Calculations on substitutional Al on the Hf site (Al_{Hf}) in baddeleyite-type hafnium(IV) oxide (direction-averaged, q = -1, n_def = 1e20 cm⁻³, carrier-phonon scattering not included) with HSE06 (partly with r2SCAN force constants) + T-matrix and Boltzmann transport (remark: the same calculation in r2SCAN missed its lab check on dopants that give free carriers; the defect's scattering is probably a little low; the host's anharmonic force constants fit less well than usual) yield a lattice thermal conductivity at 300 K (free paths limited by boundaries to 20 nm) of 4.75 W/(m K), a lattice thermal conductivity at 300 K (free paths limited by boundaries to 100 nm) of 7.13 W/(m K) and a lattice thermal conductivity at 300 K (free paths limited by boundaries to 1000 nm) of 9.85 W/(m K).
Calculations on the reaction Ni(CH2CHCH2)Cp(g) + 23 Al(CH3)2Cl(g) → NiAl3(s) + 17/2 AlCp(g) + 23/2 Al(CH3)Cl2(g) + 71/2 H2(g) with rev-vdW-DF2 (remark: this method missed its lab check, putting depositions too far uphill) yield an electronic reaction energy of 24.71 eV, a reaction free energy with each gas at 1 bar (200 °C) of 5.81 eV, a reaction free energy with each gas at 1 bar (300 °C) of 3.05 eV and a reaction free energy with each gas at 1 bar (400 °C) of 0.23 eV.
With r2SCAN+rVV10//rev-vdW-DF2, we obtain for H transfer from adsorbed Hacac to the Cu(111) surface to form adsorbed acetylacetonate (Hacac: acetylacetone (enol), acac: acetylacetonate) (remark: not checked against measurements) a reaction energy (each species adsorbed separately) of -0.28 eV.
With HSE06-D3(BJ)//r2SCAN+rVV10, we obtain for the etch step (*O)2SiF2 + PF3(g) → (*O)SiF3 + *OPF2 (PF3 breaking the Si-O back bond; once the site has reacted with 1 HF) on amorphous SiO2 with 4.1 OH per nm² (at the Si that starts bonded to F at 1.57, F at 1.58, O at 1.60 and O at 1.61 Å, whose 1.61 Å bond breaks, 1.45 nm² cell) (remark: not checked against measurements; one patch of a glass that a learned potential made; one site of one small amorphous model; the surface is metastable, as it has a lower form) an adsorption energy before reaction (negative if bound) of -0.58 eV, a reaction energy (from the separated reactants to the product) of -0.25 eV and a reaction energy (from the separated reactants to the product, at the best site found) of -0.31 eV.
Calculations on the gas-phase reaction HN(CH3)2 + Si(OH)(OSiH3)3 → H2O + Si(OSiH3)3(N(CH3)2) (second reactant: a molecular model of a lone silanol; surface modeled: silica) with r2SCAN-D4//ωB97X-D3(BJ) (remark: not checked against measurements) yield a transition-state enthalpy at 298 K (relative to the separated reactants, singlet path, step 2 of 2) of 67.6 kJ/mol.
With LDA on r2SCAN+rVV10 geometries, we obtain for a vacancy of Pb paired with a vacancy of O at the 180° domain wall on (100) in tetragonal PbTiO3 (a and b fixed to the SrTiO₃ lattice, charge state 0, defect pair at (0, 0, 0) and (-0.5, 0, -0.5) in the nonpolar parent cell, wall area 65 Å² per pair, wall kept planar during motion) (remark: not checked against measurements; may not be converged with the cell's length) a barrier for the wall to step through the defect (easier direction) of 0.294 eV, a barrier for the wall to step through the defect (harder direction) of 0.688 eV, a highest overall climb for the wall to pass the defect (easier direction) of 0.644 eV, a highest overall climb for the wall to pass the defect (harder direction) of 1.113 eV and a barrier for the same area of wall without the defect of 0.360 eV.
Calculations on an O atom (bonded to 1 In, 1 Ga and 1 Zn; 3.21 Å from the defect) at an O vacancy holding one H (charge +1; as H on metal; the missing O was bonded to 2 Ga and 1 Zn; nearest metals Ga at 1.8 Å, Zn at 1.8 Å, Ga at 2.9 Å, Zn at 3.8 Å and Ga at 3.9 Å) in InGaZnO₄ with an amorphous structure with DFT (r2SCAN) (remark: not checked against measurements; a learned potential made the glass; without the cell's charged background, about 0.2 eV higher per unit of positive charge; with the core hole its sign may differ) yield an initial-state O 1s binding-energy shift (relative to its element's mean in the defect-free film) of 0.08 eV and an initial-state O 1s binding-energy shift (relative to the same atom without the defect) of 0.26 eV.
With ωB97M-V//ωB97X-D3(BJ), we obtain for the gas-phase dissociation AlCl2(OiPr)⁺ → AlCl2⁺ + OiPr (remark: not checked against measurements) a dissociation energy at 0 K of 2.87 eV.
Calculations on the aqueous cleavage of the Si-O bond of SiF3-OSO2OH (a cluster model of SiO2 in sulfuric acid) by HF2⁻ (3 additional explicit water molecules, 1 M etchant, associative pathway, not the lowest path found) with ωB97M-V/C-PCM//B3LYP-D4 (remark: this method missed its lab check; rough, as a constrained structure stands in for a saddle) yield a Gibbs energy barrier at 25 °C (largest rise from the reactants or any minimum reached first) of 27.4 kJ/mol.
With rev-vdW-DF2, we obtain for the reaction SiClF2* → SiF2* + Cl* on Si-terminated NbSi2(10-12) (remark: not checked against measurements) a reaction energy (each species adsorbed separately) of -0.27 eV.
With RPBE//rev-vdW-DF2, we obtain for the elementary step AlH₂(acac)* → AlH₂* + acac* over the Ir(111) slab (acac: acetylacetonate) (remark: the path may rise further; the barrier may be far too high, as the path may not begin at the reactant's lowest pose; only an estimate, as no saddle converged) an energy of the transition state relative to the gas-phase reactant of 1.60 eV.
Calculations on boron substituting for a threefold-coordinated silicon atom bonded to three nitrogen atoms close to the interface of SiO₂ on Si₃N₄ (6.8 Å from interface 1 on the amorphous Si₃N₄ side) with hybrid DFT (HSE06) (remark: one site in one model) yield a net spin moment (charge state -2) of 0.00 μB, a length of the B atom's shortest bond, to N (charge state -2) of 1.462 Å and an intrinsic atomic orbital (IAO) charge of the B atom (charge state -2) of 0.43 e.
Calculations on a single Ru adatom on the Mo_0.75Zn_0.25 top layer of Mo(110) with transition-state theory on r2SCAN+rVV10 (remark: not checked against measurements; the added element's arrangement is assumed) yield a rate per path of hopping in the easiest direction (25 °C) of 1.2e-08 s⁻¹, a rate per path of hopping in the easiest direction (100 °C) of 0.00014 s⁻¹, a rate per path of hopping in the easiest direction (250 °C) of 5.7 s⁻¹ and a rate per path of hopping in the easiest direction (400 °C) of 2100 s⁻¹.
With HSE06 on r2SCAN+rVV10 geometries, we obtain for Mg-doped antipolar orthorhombic Pbca Hf₀.₅Zr₀.₅O₂ with 3.12% Mg on the cation sites and 1.56% charge-compensating O vacancies on the O sites (on a (001) polar-phase template at -1% epitaxial strain, in its own energetically favored orientation, one Zr₁₆Hf₁₅MgO₆₃ quasirandom configuration) (remark: not checked against measurements) a theoretical band gap (counting any defect levels) of 5.44 eV.
With ωB97M-V//r2SCAN+rVV10 with a CCSD(T) cluster correction, we obtain for the reaction Cl* + H* → HCl(g) (recombinative desorption; both atoms leave one Ge atom) with both atoms from the first of two neighbouring top atoms that aren't dimerised (GeH-Cl and GeH-H) on Ge(001)-2×1:H (otherwise fully H-covered) at +1.5% in-plane strain (slab model with a 2.64 nm² lateral cell) (remark: r2SCAN+rVV10 missed its lab check on barriers) an activation barrier of 2.19 eV and a reverse barrier (from the adsorbed products) of 0.74 eV.
Calculations on an In atom (bonded to 5 O at 2.07 to 2.33 Å) in In₂O₃ with an amorphous structure (sample 1, generated by quenching, no defect introduced) with r2SCAN with semicore states (remark: such values missed their lab check, which had only other elements; a learned potential made the glass) yield a quadrupole coupling C_Q of ¹¹⁵In of -272 MHz.
Calculations on glide on (110) with slip vector 1/2[11̄0] in ZrC (zirconium(IV) carbide) (Fm3̄m) with PBEsol on r2SCAN geometries (remark: not checked against measurements) yield a unstable stacking fault energy (relaxed only along the normal) of 2319 mJ/m².
With ωB97M-V//ωB97X-D3(BJ), we obtain for SnCl(g) + e⁻ → Sn(g) + Cl⁻(g) (remark: not checked against measurements; an atom's spin-orbit lowering may be too small) a thermochemical threshold energy at 0 K of 0.30 eV.
Calculations on tetrakis(dimethylamido)hafnium adsorbed on a full inhibitor layer of trimethoxy(propyl)silane (bound by Si(nPr)(OMe)3 → SiC6H15O3* + ½ H2; 1.9 per nm²), less one molecule per cell, on bare ruthenium(0001) (1.57 nm² of surface per supercell) with transition-state theory on r2SCAN+rVV10 (remark: not checked against measurements; with estimated vibrations) yield a Arrhenius activation energy of molecular desorption (250 °C) of 2.14 eV, a log10 of the prefactor of molecular desorption in s⁻¹ (250 °C) of 23.6, a log10 of the rate constant of molecular desorption in s⁻¹ (150 °C) of -1.9, a log10 of the rate constant of molecular desorption in s⁻¹ (250 °C) of 3.0 and a log10 of the rate constant of molecular desorption in s⁻¹ (350 °C) of 6.3.
Calculations on the reaction GeCl2(g) → GeCl2* (addition to dangling bonds; the Ge atom bridges the two sites) at two neighbouring atoms of a step's edge (bare Si and bare Si) on otherwise H-saturated Si(001)(2×1) containing SB steps without rebonding (slab model with a 4.73 nm² lateral cell) with rev-vdW-DF2//r2SCAN+rVV10 (remark: not checked against measurements) yield a reaction energy (from the separated reactants to the product) of -1.66 eV.
Calculations on the reaction AlH(CH3)2Br* + TiBr3* → Ti(CH3)Br3* + AlH(CH3)Br* on Al-terminated Al3Ti(110) with optB88-vdW//rev-vdW-DF2 (remark: this method puts whole depositions too far uphill; the program warned about an electronic state) yield a reaction energy (each species adsorbed separately) of -0.33 eV.
Calculations on gaseous CBr3 (name: tribromomethyl radical) with PBE0-D3(BJ)//ωB97X-D3(BJ) (remark: not checked against measurements) yield a vertical ionization energy of 8.14 eV, a vertical electron affinity of 0.95 eV, an adiabatic electron affinity of 2.16 eV and an anion vertical detachment energy of 3.17 eV.
Calculations on F on O's site next to Na on Zn's site in wurtzite ZnO (P63mc) (charge 0, atom: O with 3 Zn at 1.91 to 1.92 Å and 1 Na at 2.16 Å, 2.2 Å from the defect) with DFT (r2SCAN) yield a Bader charge of O (ground state) of -1.29 e and a change in the Bader charge of O (from the perfect crystal) of -0.02 e.
With DFT (r2SCAN), we obtain for an O atom (bonded to 2 Ga and 1 Zn at 1.83 to 1.98 Å) in amorphous InGaZnO_x (In/Ga/Zn molar ratio 1/3/2) (sample 1, generated by quenching, no defect introduced) (remark: such values missed their lab check; a learned potential made the glass) a quadrupole coupling C_Q of ¹⁷O of 5.51 MHz and a field-gradient asymmetry η of 0.45.